{"compound": "cubic PbSn2", "space_group": "Fm-3m", "method": "PET-OMAD-S (machine-learned potential)", "cell volume per atom [Å³/atom]": 32.8}